First-principles data

the GaH2⁻ + NH3⁺ ion-pair channel of gas-phase GaH2(NH3) under electron impact was studied in CCSD(T)//ωB97X-D3(BJ) (remark: not checked against measurements), where its thermochemical onset at 0 K equals 9.65 eV.